triclinic Ti3Nb2Ru5 (P-1, #2) / r2SCAN / lattice parameter a: 3.085 Å / lattice parameter b: 6.932 Å / cell length c: 6.987 Å
orthorhombic V3W3Mo2 (Immm, #71), (100) facet, film 4.6 angstroms in thickness / r2SCAN / E_surf: 3.63 J/m²
GdCu2In (Fm-3m) / PBEsol / lattice parameter a: 6.572 Å / density ρ: 9.342 g cm⁻³ / average distance from each atom to its closest neighbor: 2.846 Å / minimum interatomic distance: 2.846 Å [experiment: a = 6.641 Å (MnCu2Al type)]
orthorhombic Rb2H2SeO2Cl4 (Cmc21, #36), neutral H self-interstitial (H_i), 44-atom supercell / LDA / calculated widest DOS gap near the Fermi level E_F: 1.363 eV / calculated occupied-unoccupied gap: 0.444 eV
monoclinic Zr2Pt2S3Se5 (Pm, #6) / rev-vdW-DF2 / volume per atom: 22.1 Å3/atom
monoclinic ZrVTe4 (P2/m, #10), nanosheet, 1 monolayer / PBEsol+DMFT / maximum long-time d-shell magnetic moment in the paramagnetic phase: 1.657 μ_B / highest instantaneous on-site magnetic moment of the d electrons: 2.350 μ_B / quasiparticle mass enhancement: 2.562
FeCo8 (I4/mmm) / optPBE-vdW / mean density of states in a window of roughly ±0.2 eV centred on E_F: 1.064 states/eV per atom / spin polarisation near the Fermi level: -71.07 % / maximum spin magnetic moment on a single atom: 2.531 μ_B
tetragonal Sc8InS4 (I4/m, #87), (101) facet, film 10.3 angstroms in thickness / BLYP / mean density of states in a window of roughly ±0.2 eV centred on E_F: 0.922 states/eV per atom
orthorhombic TiNbW2N4 (Amm2, #38), neutral N self-interstitial (N_i), 24-atom host supercell, chemical potentials taken from the elemental phases / MS-PBEl (remark: doubtful: it includes the strain energy of another functional's geometry) / formation enthalpy: 4.66 eV
orthorhombic Zr3NbC4 (Cmmm, #65) / optB88-vdW / mean density of states in a window of roughly ±0.4 eV centred on E_F: 0.253 states/eV per atom
Pb2SSe, sheet / r2SCAN / lattice parameter a: 4.297 Å / lattice parameter b: 4.354 Å / average distance from each atom to its closest neighbor: 2.728 Å / geometric thickness (center to center of the outermost atoms): 2.842 Å / mean bond length at the Se site for 5-fold coordination: 3.004 Å
monoclinic LaTaO4, K replacing La (KLa), substitution level 1/4 / HISS (remark: doubtful) / calculated widest DOS gap near the Fermi level E_F: 2.831 eV
cubic SrTiO3 (Pm-3m), H substituting for O, 1 in 24 / SCAN+rVV10 (remark: doubtful: it includes the strain energy of another functional's geometry) / substitution energy: 4.64 eV
ZrTiSnS6, Br replacing S (BrS) (site 1 of 2) in a sheet, substitution level 1/24 / HSE06 / ionisation energy: 5.97 eV
Cs2SrSn2Se4 (C2/m) / SG4 / lowest optical-branch frequency at the BZ center (negative for an imaginary mode): 29.88 cm^-1
monoclinic GeAs2 (C2/m, #12) / PBEsol (remark: doubtful: the cells may differ in a second way, such as a distortion that only some of them made, so their differences needn't come from the stated change) / lattice parameter a: 3.796 Å / lattice parameter b: 3.779 Å